First-principles data

## HgAl2O4 in P-42m
B3PW91 results
computed band gap: 3.34 eV

## Ge1 S2 Sr1 in P4/mmm
GAM results
computed smallest direct gap: 1.106 eV